First-principles data

| Formula | Symmetry | System | Theory | Result |
|---|---|---|---|---|
| MgGeS₃ | R-3, no. 148 | - | DFT (r2SCAN) | computed band gap 1.23 eV |
| NbCr2C2 | R-3m | +1.5% uniaxial strain along [1-100], other dimensions held | DFT (r2SCAN) | average nearest-neighbor distance ⟨d_NN⟩ 2.013 angstrom; shortest bond length from Cr to its first coordination sphere 1.957 angstrom; longest Cr bond length in the first coordination shell 1.963 angstrom |